Simulation summary

1. Ag3Cu3Sn2 in Pmm2, +1.5% biaxial strain in the (100) plane: DFT (PBE) (remark: doubtful) energy relative to the unstrained cell 1.858 meV/atom
2. Hg2Cd2SeSTe2 in Pmm2, +1% biaxial strain in the (001) plane, other dimensions held: PET-OMat-S+D3(BJ) (machine-learned potential) energy relative to the unstrained cell 1.834 meV/atom, mean in-plane stress, positive in tension 0.922 GPa
3. Nb2O5 in Cmmm, +1.2% uniaxial strain along [100]: DFT (PBE) energy relative to the unstrained cell 1.365 meV/atom, uniaxial stress, positive in tension 2.571 GPa
4. ordered Hf0.5Ti0.5O2 in Pnc2, -2.4% biaxial strain in the (001) plane: DFT (PBEsol) energy relative to the unstrained cell 14.02 meV/atom, mean in-plane stress, positive in tension -8.334 GPa
5. Al3Rh in Pm-3m, +1% uniaxial strain along [111]: PET-OMat-S (machine-learned potential) energy relative to the unstrained cell 0.589 meV/atom, uniaxial stress, positive in tension 1.260 GPa
6. As2Ga4PSb in Pm, -1.5% biaxial strain in the (100) plane, other dimensions held: DFT (PBEsol) energy relative to the unstrained cell 6.076 meV/atom, mean in-plane stress, positive in tension -2.688 GPa
7. AsNb in I41md, +3.6% uniaxial strain along [001], other dimensions held: DFT (PBEsol) energy relative to the unstrained cell 14.69 meV/atom, uniaxial stress, positive in tension 7.651 GPa
8. B4CoFe3 in Pm, +3% uniaxial strain along [010]: PET-OMat-S (machine-learned potential) energy relative to the unstrained cell 6.382 meV/atom, uniaxial stress, positive in tension 8.303 GPa
9. ZrO2 in P42/nmc, -0.5% biaxial strain in the (001) plane: DFT (PBEsol) energy relative to the unstrained cell 1.134 meV/atom, mean in-plane stress, positive in tension -2.894 GPa
10. SSeSn in P-3m1, -2.4% biaxial strain in the (0001) plane: vdW-DF-cx energy relative to the unstrained cell 11.42 meV/atom, mean in-plane stress, positive in tension -3.184 GPa
11. MoTa3 in P4/mmm, -2.25% biaxial strain in the (001) plane, other dimensions held: EAM (force field) energy relative to the unstrained cell 25.51 meV/atom, mean in-plane stress, positive in tension -10.98 GPa
12. B1 ClLi, +2% biaxial strain in the (111) plane: DFT (PBEsol) energy relative to the unstrained cell 2.656 meV/atom, mean in-plane stress, positive in tension 1.426 GPa
13. CoFeNi2 in Pmma, +1.6% biaxial strain in the (001) plane: DFT (PBEsol) (remark: doubtful) energy relative to the unstrained cell 7.326 meV/atom
14. ordered Sn0.25Si0.75 in Fmm2, +1.5% biaxial strain in the (010) plane, other dimensions held: GFN1-xTB (tight binding) energy relative to the unstrained cell 5.955 meV/atom, mean in-plane stress, positive in tension 2.410 GPa
15. AlBiO6Sc2 in R3, +2% uniaxial strain along [0001]: WC energy relative to the unstrained cell 2.382 meV/atom, uniaxial stress, positive in tension 3.193 GPa
16. Hf2MoN3 in P-3m1, +2.4% biaxial strain in the (0001) plane: r2SCAN meta-GGA (remark: doubtful) energy relative to the unstrained cell 9.797 meV/atom
17. Mo2S2SeTe in P3m1, +1% uniaxial strain along [11-20], other dimensions held: rev-vdW-DF2 energy relative to the unstrained cell 1.009 meV/atom, uniaxial stress, positive in tension 1.779 GPa
18. F3Lu in P-3m1, +4.5% shear strain between [1-100] and [11-20]: DFT-LDA energy relative to the unstrained cell 5.795 meV/atom, shear stress 3.090 GPa
19. HfTi3O8 in C2/m, +1.6% uniaxial strain along [001], other dimensions held: PET-OMat-S (machine-learned potential) energy relative to the unstrained cell 2.323 meV/atom, uniaxial stress, positive in tension 4.143 GPa
20. AgBr2K in P-3m1, +1.5% biaxial strain in the (0001) plane, other dimensions held: DFT (PBEsol) energy relative to the unstrained cell 2.249 meV/atom, mean in-plane stress, positive in tension 0.883 GPa
21. cubic perovskite CoO3Sr, +1% biaxial strain in the (111) plane: SevenNet-l3i5 (machine-learned potential) energy relative to the unstrained cell 1.460 meV/atom, mean in-plane stress, positive in tension 2.014 GPa
22. brannerite-type CdO6V2 in C2/m, +1% biaxial strain in the (010) plane: PET-OMat-S (machine-learned potential) energy relative to the unstrained cell 0.901 meV/atom, mean in-plane stress, positive in tension 1.030 GPa
23. Al2GaP2As in P3m1, -1% uniaxial strain along [11-20]: DFT (PBE) energy relative to the unstrained cell 0.854 meV/atom, uniaxial stress, positive in tension -1.226 GPa
24. CdMoO6Si in P312, +3.6% uniaxial strain along [1-100]: PET-OMat-S+D3(BJ) (machine-learned potential) energy relative to the unstrained cell 9.196 meV/atom, uniaxial stress, positive in tension 7.154 GPa
25. AgAuMg2 in Fm-3m, +1.5% biaxial strain in the (111) plane: PET-OMAD-S (machine-learned potential) energy relative to the unstrained cell 3.945 meV/atom, mean in-plane stress, positive in tension 2.364 GPa
26. Al3CuIn2O8 in Cm, -0.8% biaxial strain in the (001) plane: SevenNet-l3i5 (machine-learned potential) energy relative to the unstrained cell 1.043 meV/atom, mean in-plane stress, positive in tension -1.834 GPa
27. B4C4CuLi3 in P2/m, +3% uniaxial strain along [001], other dimensions held: DFT (PBEsol) energy relative to the unstrained cell 3.161 meV/atom, uniaxial stress, positive in tension 4.789 GPa
28. AuMn2NiSb2 in R3m, -1% biaxial strain in the (0001) plane: PET-OMat-S (machine-learned potential) energy relative to the unstrained cell 1.648 meV/atom, mean in-plane stress, positive in tension -1.287 GPa
29. LaCrGe3 in P63/mmc, -1.5% uniaxial strain along [11-20]: PET-OMat-S (machine-learned potential) energy relative to the unstrained cell 2.494 meV/atom, uniaxial stress, positive in tension -2.741 GPa
30. O6Pb2TaTi in P4/mmm, +1% uniaxial strain along [100]: SevenNet-l3i5 (machine-learned potential) energy relative to the unstrained cell 1.003 meV/atom, uniaxial stress, positive in tension 2.395 GPa
31. AgCaGaSb2 in P3m1, -0.5% biaxial strain in the (10-10) plane: SevenNet-0 (machine-learned potential) energy relative to the unstrained cell 0.161 meV/atom, mean in-plane stress, positive in tension -0.202 GPa
32. Fe6PtCo in P4/mmm, -1.5% biaxial strain in the (110) plane: EAM (force field) energy relative to the unstrained cell 3.342 meV/atom, mean in-plane stress, positive in tension -3.052 GPa